Computed values

amorphous Hf0.5Zr0.5O2 on amorphous SiO2, Zr atom (bonded to 6 O at 1.96 to 2.52 Å; 1.8 Å from the defect's centre; 2.3 Å into the amorphous Hf0.5Zr0.5O2 from the interface) at an O vacancy (charge +2; 2.7 Å into the amorphous Hf0.5Zr0.5O2 from the interface) in a stack by PBEsol ΔSCF on HSE06 geometries (remark: atoms' shifts narrowly missed their lab check; one small model of the interface; includes a wider rearrangement of the stack; atoms move off their sites) → Zr 3d core-level shift (CLS) referenced to the same atom in the defect-free cell 0.29 eV, initial-state contribution to the Zr 3d core-level shift relative to the same atom without the defect 0.23 eV, core-hole screening contribution to the Zr 3d shift with respect to the same atom in the absence of the defect 0.06 eV
a-ZrO2-coated a-Al2O3, Zr atom (bonded to 5 O at 1.92 to 2.28 Å; 1.8 Å from the defect's centre; 4.5 Å into the amorphous ZrO2 from the interface) at an O vacancy (charge 0; 5.7 Å into the amorphous ZrO2 from the interface) in a stack by HSE06 ΔSCF (remark: atoms' shifts narrowly missed their lab check; one small model of the interface; includes a wider rearrangement of the stack) → Zr 3d core-level shift (CLS) referenced to the same atom in the defect-free cell -1.11 eV
a-ZrO2-coated a-SiO2, Zr atom (bonded to 6 O at 1.94 to 2.32 Å; 3.5 Å from the defect's centre; 1.3 Å into the amorphous ZrO2 from the interface) at interstitial H (charge +1; 4.6 Å into the amorphous ZrO2 from the interface) in a stack by PBEsol ΔSCF on HSE06 geometries (remark: atoms' shifts narrowly missed their lab check; one small model of the interface) → ΔE_B(Zr 3d) referenced to the average line position inside the a-ZrO2 layer without the defect 0.47 eV, Zr 3d core-level shift in the initial-state approximation, relative to the average for atoms inside the amorphous ZrO2 in the absence of the defect 0.31 eV, final-state term in ΔE_B(Zr 3d), taking the interior mean of the defect-free amorphous ZrO2 as zero 0.16 eV
baddeleyite-type hafnia, Ba–Zr complex (Ba_Hf–Zr_Hf), charge -2, atom: Zr with 7 O at 1.93 to 2.28 Å, part of the defect by PBEsol ΔSCF on r²SCAN geometries (remark: such values missed their lab check, which had only other elements) → Zr 3d binding energy minus that of zirconium substituting for hafnium in charge state 0 -0.62 eV
monoclinic ZrO2 (space group P21/c), Ag on Zr's site, charge -3, atom: Zr with 7 O at 1.93 to 2.33 Å, 3.9 Å from the defect by r²SCAN ΔSCF (remark: such values missed their lab check, which had only other elements) → change in zirconium 3d binding energy from its perfect-crystal value -0.88 eV, initial-state contribution to the Zr 3d core-level shift relative to the perfect crystal -0.80 eV, final-state contribution to the Zr 3d core-level shift relative to the perfect crystal -0.08 eV